Calculated properties

Crystal	Space group	System	Theory	Remark	Result
m-ZrO2	-	Rh at the Zr position, charge +2, spin 3/2, about C1 symmetry, nucleus: O with 1 Rh at 1.83 Å and 2 Zr at 2.29 to 2.56 Å, 1.83 Å from the atom with the most spin	r²SCAN on HSE06 geometries	a lower, rearranged state exists	¹⁷O NQCC -3.18 MHz; N↑ − N↓ in the atom's Voronoi cell 0.539 electrons
atomic I adsorbed on Ir(111) precovered with 1.9 (Cp) per nm²	-	1.61 nm² cell	optB88-vdW//rev-vdW-DF2	the same calculation in rev-vdW-DF2 missed its lab check on clean surfaces; the layer has a lower arrangement that the search missed	adsorption energy, with more negative values meaning stronger binding -2.84 eV
reaction AlH3(N(CH3)3)* → AlH3* + N(CH3)3* on Al/Ir-terminated IrAl(110) precovered with 9.8 F per nm²	-	slab area 1.02 × 10⁻¹⁴ cm² per cell	harmonic transition-state theory on rev-vdW-DF2	this method missed its lab check on clean surfaces' barriers; the layer has a lower arrangement that the search missed; the surface itself rearranges; counts from the reactant's rearranged layer; the search may have missed a lower arrangement of the layer; may include a further rebuilding of the surface; no saddle was found on the path; may be too fast, as any rise to the separated fragments isn't counted	log10 of the reactive sticking coefficient at 300 °C, neglecting site blocking by the layer 0.0
gaseous SiCl(OCH3)2(CH2CH2CH3)	-	-	ωB97X-D3(BJ)	-	permanent dipole moment 1.16 D
*Al(CH3)2ClI + *Cu → *Al(CH3)ClI + *Cu(CH3) on CuAl(001) (η2, Al/Cu-terminated, cell axes b < c < a)	-	-	r²SCAN+rVV10//rev-vdW-DF2	the same calculation in rev-vdW-DF2 missed its lab check	activation energy Ea (reference: reactants adsorbed separately) 0.96 eV
hexagonal BN	-	Al at the B position paired with C at the B position, at the measured lattice, charge 0, spin 1/2, about C1 symmetry, nucleus: N with 1 C at 1.43 Å and 2 B at 1.45 to 1.49 Å, 1.43 Å from the atom with the most spin	r²SCAN on HSE06 geometries	in a test radical the isotropic part was over 25% off the all-electron value	isotropic part of the nitrogen-14 hyperfine tensor -3.05 MHz; ¹⁴N anisotropic hyperfine constant b (A∥ = a + 2b) 0.99 MHz
dimerized silicon (100)-(2×1) with one Si–H bond per dimer atom	-	reaction Si-H* + Ta(NtBu)(NEt2)3 → Si-Ta(NtBu)(NEt2)2* + HNEt2 (ligand exchange on a hydrogen-ended surface), simulation box cross-sectional area: 1.18 nm2	transition-state theory on HSE06-D3(BJ)//r²SCAN+rVV10	not checked against measurements; crowded by its periodic images; the products lie above the transition state	log10 of the first-order rate constant in s⁻¹ for barrier crossing from the adsorbed state at 100 °C 3.2; log10 of the first-order rate constant in s⁻¹ for barrier crossing from the adsorbed state at 200 °C 5.3; log10 of the first-order rate constant in s⁻¹ for barrier crossing from the adsorbed state at 300 °C 6.6; log10 of the first-order rate constant in s⁻¹ for barrier crossing from the adsorbed state at 400 °C 7.6
wurtzite AlN	-	S at the N position paired with Zn at the Al position, charge +1, spin 1/2, about Cs symmetry, nucleus: N with 3 Al at 1.85 to 1.89 Å and 1 Zn at 1.91 Å, 3.36 Å from the atom with the most spin, mean of 2 alike	r²SCAN on HSE06 geometries	in a test radical the isotropic part was over 25% off the all-electron value	isotropic part of the nitrogen-14 hyperfine tensor 2.89 MHz; ¹⁴N anisotropic hyperfine constant b (A∥ = a + 2b) 3.41 MHz
amorphous indium-gallium oxide (1:5 In:Ga)	-	Ga atom (bonded to 4 O at 1.83 to 1.89 Å), quenched, defect-free, sample ID 5	r2SCAN	such values missed their lab check; a learned potential made the glass; the sign means little, as η is near 1	⁷¹Ga quadrupole coupling C_Q (eQV_zz/h) 9.0 MHz; quadrupolar asymmetry parameter ηQ 0.95
ZrSi2	No. 63	freestanding 0.48-nm-thick (110)-oriented thin film, atomic layers: 8, termination: Si on both faces, as-cut spacing to next Si layer: 0.37 Å	PBEsol + non-self-consistent spin-orbit coupling on rescaled r²SCAN geometries	partly reconstructed from the ideal cut	DOS at EF 0.322 states/(eV atom)
zincblende GaP	-	Re at the Ga position, spin magnetic moments of 0 and 1 μB in charge states 0 and -1, respectively	DD-r²SCAN	such values missed their lab check	PL FWHM (0 K, electron capture, initial charge 0) 0.13 eV; emission linewidth at 0 K for hole capture by the -1 charge state 0.14 eV
amorphous In-Ga-Zn oxide (In:Ga:Zn = 5:1:6)	-	O atom (bonded to 2 In, 1 Ga and 1 Zn; 3.04 Å from the defect) at an O vacancy holding two H (charge 0; as one H on metal and a hydroxyl; the missing O was bonded to 2 In and 1 Ga; nearest metals Ga at 1.9 Å, In at 2.3 Å, In at 2.5 Å, Zn at 3.2 Å and Zn at 3.8 Å)	r2SCAN	such values missed their lab check; a learned potential made the glass; it may ionize in a larger cell	C_Q (e²qQ/h) of ¹⁷O 2.55 MHz; quadrupolar asymmetry parameter ηQ 0.53
self-supporting (101)-cut sheet of tetragonal anatase (I41/amd) TiO2 made up of 6 layers of cations	-	2×1 cell, bare, 2 Gd and 1 V_O per 39 Å² cell with Gd substituted for Ti, dopants in the outermost cation layer	r²SCAN+rVV10	not checked against measurements; the k-mesh can miss a band edge; 4f levels left out	ionisation potential of the dopant-side surface 6.35 eV; ionization energy at the surface far from the dopants 7.69 eV; EA (surface nearest the dopants) 3.71 eV; depth of the conduction band minimum below the vacuum level of the far face 5.06 eV; computed energy gap (counting any surface states) 2.64 eV
pristine GaAs(110)	-	etch step (*As)2(*AsH)GaF → the surface without it + GaF(g) (GaF leaving; once the site has reacted with 1 HF), simulation box with 1.35 nm² in-plane area	rev-vdW-DF2//r²SCAN+rVV10	not checked against measurements; a spin crossing wasn't calculated; a structure isn't fully relaxed; it's only for a move to another site; the saddle may be that of another motion	ΔE‡ 2.26 eV; reverse barrier from the adsorbed products 1.05 eV
As vacancy near the interface of pseudomorphic In0.5Al0.5As on In0.5Ga0.5As(001)	-	in the In0.5Al0.5As, 5.1 Å away from interface 1, site bonded to 2 aluminum and 2 indium atoms	HSE06	one site in one model; one charge is only metastable; this method missed its lab check; includes rebonding	configuration coordinate displacement ΔQ for the +1/-1 transition 14.6 amu^½ Å
In2O3 with an amorphous structure	-	O atom (bonded to 3 In; 2.05 Å from the defect) at interstitial H (charge +1; as a hydroxyl; nearest metals In at 2.6 Å, In at 2.7 Å, In at 3.1 Å, In at 3.3 Å and In at 3.4 Å)	HSE06 on r²SCAN geometries	such values missed their lab check; a learned potential made the glass; includes a lasting rearrangement of the glass	C_Q (e²qQ/h) of ¹⁷O 4.30 MHz